Calculated properties

With ωB97M-V/SMD//B3LYP-D4 with no outer waters, we obtain for [Ce(C$_{2}$H$_{4}$NO$_{2}$)(H$_{2}$O)$_{6}$]2+ (solvent: water) (dodecahedral, doublet, ligand bound by 1 O on N and 1 carbonyl O, protonated at amide N; ligand, in any protonation state: acetohydroxamate) a Wiberg bond order from Ce to the ligand's O on N of 0.55, a Wiberg bond order from Ce to the ligand's carbonyl O of 0.43, a lowest Wiberg bond order from Ce to water of 0.27 and a highest Wiberg bond order from Ce to water of 0.30.